Computed values

Compound; Case; Functional; Wiberg bond order (WBO) of the germanium–nitrogen bond to the leaving group; Intrinsic atomic orbital partial charge on the central germanium atom [e]; IAO charge q(N) of the leaving atom [e]; Ge-O Wiberg bond order (forming bond)
fourth transition state in the aqueous cleavage of the Ge-N bond of GeF3-NHGe(OH)3 (a cluster model of the oxidised surface of a nitride of Ge) by acid hydrolysis with H3O⁺; "3 further explicit waters, etchant at 1 mol/L, associative path; at this point: Ge-O forms"; ωB97M-V/SMD//B3LYP-D4; 0.50; 1.86; -0.89; 0.05